The ligand transfer F* + CH3COOH → CH3COO* + HF, which hands CH3COO to a top Hf atom (originally bonded to 5 F and 3 O) on F-covered monoclinic HfO2(-111), 18.3 F atoms/nm² (1.31 nm² cell) was studied in RPBE//r2SCAN+rVV10 (remark: not checked against measurements; other bonds change too; the starting site has a lower form; the surface is metastable, as it has a lower form), where its energy of the adsorbed products relative to the separated reactants, before desorption equals 0.98 eV.
Within HSE06 on r2SCAN+rVV10 geometries, P21/c ZrO2 with 6.25% of the cations replaced by Ga, charge-balanced by O vacancies at 1.56% site concentration (clamped to the polar phase's (111) plane at +1% biaxial strain, in its own lowest orientation, one quasi-random Zr30Ga2O63 cell) (remark: not checked against measurements) is found to have an energy above the polar Pca2_1 film of 37.4 meV per formula unit.
Vacancy-assisted Pd migration in RhSi (space group Pnma, orthorhombic) (on Rh's site, paired with a vacancy of Rh, axes b < a < c) was studied in PBEsol on r2SCAN geometries (remark: not checked against measurements; an upper bound; activation energies built on it missed their lab check), where its migration energy along [010] equals 3.10 eV, its in-plane (001) migration barrier, upper bound equals 3.16 eV, its upper bound on the migration barrier for three-dimensional diffusion equals 3.63 eV and its maximum saddle-point energy of the dopant-moving jumps, with the lowest dopant–vacancy pair as zero equals 2.67 eV.
the gas-phase dissociative ionization e⁻ + MnCp(CO)2(CNMe) → Mn(CO)2(CNMe) + Cp⁺ + 2 e⁻ (CNMe: methyl isocyanide) was studied in r2SCAN-D4//ωB97X-D3(BJ) (remark: the double hybrid and the other functionals disagree), where its 0 K thermochemical limit for the reaction equals 12.82 eV.
A Ti–C defect pair (Ti(Hf)–C(O)) in ordered Hf0.5Zr0.5O2 (space group Pc, monoclinic) (polar orthorhombic phase, Hf and Zr in alternate (001) planes, charge +1, spin 1/2, on the O site with 2 Hf and 1 Zr at a mean 2.11 Å, about C1 symmetry, nucleus: O with 2 Hf at 2.12 to 2.24 Å and 2 Zr at 2.15 to 2.24 Å, 4.75 Å from the atom with the most spin) was studied in HSE (remark: this charge is never the stable one), where its ¹⁷O A-tensor eigenvalue of smallest magnitude equals -6.23 MHz, its intermediate-magnitude principal value of the ¹⁷O hyperfine tensor equals -6.26 MHz, its ¹⁷O A-tensor eigenvalue of largest magnitude equals -10.3 MHz and its core-polarization contribution to the ¹⁷O isotropic hyperfine coupling constant equals 0.95 MHz.
An unsupported (0001) film with a thickness of 0.71 nm, made of WC (space group P-6m2, hexagonal) (5 atomic layers, both faces W-terminated, with 6.8 O atoms/nm² adsorbed in an ordered layer on the top face, 300 K, current along [1-100]) was studied in PBEsol + non-self-consistent spin-orbit coupling on rescaled r2SCAN geometries (remark: not checked against measurements), where its Sharvin conductance per unit width with EF shifted by -0.2 eV equals 4.83 G₀/nm, its Sharvin conductance per unit width with EF shifted by -0.1 eV equals 4.73 G₀/nm, its Sharvin conductance per unit width with EF shifted by +0.1 eV equals 4.75 G₀/nm and its Sharvin conductance per unit width with EF shifted by +0.2 eV equals 4.58 G₀/nm.
Within HSE06 (relaxed in HSE06), the N-for-O substitution in amorphous Ga-Zn oxide with 1 Ga to every 5 Zn (at an O site originally bonded to Zn at 1.93 Å, Zn at 1.95 Å, Zn at 1.95 Å, Zn at 2.02 Å) (remark: a learned potential made the glass; not checked against measurements, and a related check on crystals missed; one site in one model) is found to have a reaction energy ΔE for V_O (charge +2) + ½N2 → filled site (charge -1) with EF at the conduction band minimum (negative if favourable) of -1.98 eV.
An H atom (neighbours Zn at 1.58 Å (which has 2 O), Zn at 1.88 Å (4 O); nearest O at 2.47 and 2.62 Å) at an O vacancy with one H 2.3 Å away (charge 0; as H on metal; the missing O was bonded to 1 Ga and 2 Zn; the metals nearest to the vacant site are Ga at 1.6 Å, Zn at 2.0 Å, Zn at 2.7 Å, Ga at 3.0 Å and Ga at 3.7 Å) in low-density amorphous structure of InGaZnO4 at 5.53 grams per cubic centimetre was studied in r²SCAN (remark: not checked against measurements; a learned potential made the glass; the structure isn't a minimum in HSE06; it may ionize in a larger cell; this form is never the stable one in HSE06), where its ¹H isotropic hyperfine parameter a equals 220 MHz, its ¹H hyperfine coupling tensor principal component (smallest in magnitude) equals 216 MHz, its ¹H A-tensor principal value (middle by absolute value) equals 219 MHz and its principal value of A(¹H) with the largest magnitude equals 225 MHz.
S on N's site next to a vacancy of Al in wurtzite AlN (space group P63mc) (charge -1, spin 1/2, about C1 symmetry, nucleus: S with 3 Al at 2.21 to 2.24 Å, part of the defect, 3.0 Å from the atom with the most spin) was studied in HSE (remark: the isotropic part lacks core polarization), where its ³³S hfcc a_iso equals 24.3 MHz and its anisotropic ³³S hyperfine parameter b (A∥ = a + 2b) equals 4.40 MHz.
Within CCSD(T)//ωB97X-D3(BJ), the gas-phase DEA channel Ni(CO)(PF3) + e⁻ → Ni(PF3)⁻ + CO (remark: not checked against measurements; some of this molecule's thresholds have a large triples correction; spin-contaminated) is found to have a 0 K thermochemical limit for the reaction of 1.17 eV.
Within r2SCAN+rVV10 on rescaled rev-vdW-DF2 geometries, atomic O on the Al-terminated NiAl(100) surface (1.5 O atoms/nm², most stable site) (remark: the same calculation in rev-vdW-DF2 missed its lab check on pure metals; the clean slab may be magnetic) is found to have an O adsorption energy E_ads referenced to gas-phase H2O minus H2 (negative values are exothermic) of -1.97 eV.
Within RPBE, Mn on an Al site at the Al-terminated θ-CuAl2(001)/Ta-terminated WC-type TaN(0001) coincidence interface (one solute atom per 1.08 nm², matched at 3:15 surface cells, rotated by 15°, TaN strained by 0.1% and -3.7%) (remark: the same calculation in r2SCAN missed its lab check; an idealized interface, with no sites tried inside the TaN; the fracture surfaces are metastable; the conductor would break within itself first) is found to have a Rice-Wang strengthening energy per solute atom (positive = strengthening, negative = embrittling), solute remaining on the CuAl2 surface of -0.91 eV.
The band of the O-H stretch of weakly hydrogen-bonded OH bonded to Si (the higher in wavenumber of 2 such; 2 modes per cell) at the reacting site before the step O-H* + SiMe3(NC4H8) → O-SiMe2(NC4H8)* + CH4 on α-cristobalite SiO2(101) surface with 4.9 single silanol groups per nm² (1.6 nm² cell) was studied in rev-vdW-DF2 (remark: not checked against measurements), where its out-of-plane IR intensity per cell equals 5.5 km/mol.
Within optB86b-vdW on r2SCAN geometries, vacancy-assisted Ag migration in RuSi (space group Pm-3m, cubic) (on Ru's site, paired with a vacancy of Ru) (remark: not checked against measurements; may not be converged with the cell's size) is found to have an impurity–vacancy binding energy (positive if attractive) of 0.30 eV.
An ordered monolayer of the thiol C18H38S (R-SH → RS* + H*, R = octadecyl, H* on a surface anion) on clean (1-102) facet of α-phase Al2O3 (2.74 molecules per nm², 2 per cell) was studied in BEEF-vdW on rev-vdW-DF2 geometries (remark: not checked against measurements), where its energy of reaction per attached molecule starting from the unfunctionalised substrate and the gas (negative if downhill) equals -2.14 eV.
Within r²SCAN, a Mg–Cl defect pair (Mg(Si)–Cl(C)) in 4H-SiC (4H polytype, charge -1, on the C site with 4 Si at 1.88 to 1.90 Å and the Si site with 4 C at 1.88 to 1.89 Å) is found to have an average Bader charge of 3 C atoms 2.5 Å from the defect center of -2.76 e, an average Bader charge of 2 Si atoms 2.8 Å from the defect center of 2.71 e, a Si Bader charge (one atom, 3.1 Å from the defect center) of 1.89 e, an average Bader charge of 2 Si atoms 3.2 Å from the defect center of 2.76 e, an average Bader charge of 2 C atoms 3.8 Å from the defect center of -2.74 e and an average Bader charge of 3 Si atoms 3.8 Å from the defect center of 2.74 e.